DFT results

1. Ti2RuCu [P4mm]: DFT-PBEsol resistivity times mean free path, ρλ (in the basal plane) 10.55 10⁻¹⁶ Ω m², resistivity times mean free path, ρλ (along c) 8.534 10⁻¹⁶ Ω m²
2. 2H-Ag, initial structure: hcp: DFT-PBE resistivity times mean free path, ρλ (in the basal plane) 8.424 10⁻¹⁶ Ω m², resistivity times mean free path, ρλ (along c) 9.056 10⁻¹⁶ Ω m², energy relative to the fcc structure 4.25 meV/atom
3. Ru3Cu [P-6m2]: DFT-PBEsol resistivity times mean free path, ρλ (in the basal plane) 5.472 10⁻¹⁶ Ω m², resistivity times mean free path, ρλ (along c) 9.489 10⁻¹⁶ Ω m²
4. Ag2Lu [I4/mmm, No. 139], in the ScAg2 lattice: DFT-PBEsol resistivity times mean free path, ρλ (in the basal plane) 14.11 10⁻¹⁶ Ω m², resistivity times mean free path, ρλ (along c) 17.36 10⁻¹⁶ Ω m²